Calculated properties

At the PET-OMat-S (machine-learned potential) level, monoclinic ScCr$_5$ (#12) shows a cell volume per atom of 12.9 Å^3/atom.
At the DFT-PBEsol level, NbNi8 (I4/mmm) shows a cell volume per atom of 11.0 Å^3/atom.
At the DFT-r2SCAN level, trigonal LaAgSeSO$_8$ (#156) shows a cell volume per atom of 15.8 Å^3/atom.
At the Hartree-Fock level, rhombohedral MgZnTi$_2$O$_6$ (#146) shows a cell volume per atom of 10.4 Å^3/atom.
According to DFT-r2SCAN, Hf2TiNbN4 (R3m) has a cell volume per atom of 10.9 Å^3/atom.
According to DFT-HSE06, orthorhombic Ag$_2$HgBr$_4$ (#42) has a cell volume per atom of 34.4 Å^3/atom.
According to DFT-r2SCAN, CaCrMoO6 (Cm) has a cell volume per atom of 14.6 Å^3/atom.
At the rev-vdW-DF2 level, TaSn3S6Se2 (Pm) shows a cell volume per atom of 23.5 Å^3/atom.
At the PET-OMAD-S (machine-learned potential) level, tetragonal NbZnGa (#129) shows a cell volume per atom of 15.4 Å^3/atom.
According to DFT-PBEsol, orthorhombic Y$_2$Ga$_6$As$_3$N$_5$ (#38) has a cell volume per atom of 16.1 Å^3/atom.
At the PET-OMat-S (machine-learned potential) level, ZrTaCo3Ni (R3m) shows a cell volume per atom of 13.2 Å^3/atom.
At the DFT-PBEsol level, orthorhombic ScFeRuCP (#36) shows a cell volume per atom of 12.5 Å^3/atom.